DFT results

At the r2SCAN level, Ga3Bi2La3O12 in #1 shows a bulk elastic modulus of 80 GPa. According to the study of a defect (r2SCAN, along one configuration coordinate), Sb at the Te position in ordered ZnTe0.8Se0.2 in #82 has a defect emission linewidth (FWHM) at room temperature of 0.19 eV. According to the study of doping limits (r2SCAN, against HSE06's band edges), MgLiNaSiTe4 in #82 has a p-type Fermi level limit above E_v of 0.67 eV, an n-type doping limit below the conduction band minimum of 1.15 eV and a lower of the n-type and p-type doping limits of 0.67 eV. According to r2SCAN, Ir3BaO6(001) in #63 has a surface energy per unit area of 0.73 J m⁻². According to r2SCAN, Pd2NiSi6 in #164 has a computed energy band gap of 0.00 eV. At the r2SCAN+rVV10 level, Al2Ga3Zn3CdCsTe3Se9(101) in #1 shows a surface energy per unit area of 0.55 J m⁻². At the r2SCAN+rVV10 level, LiCuZnSnS4 in I-4 shows a calculated density of 3.95 g/cm3 and a cohesive energy of 3.70 eV/atom. At the r2SCAN level, LiRhTe2 in R-3m shows a computed direct band gap of 0.93 eV.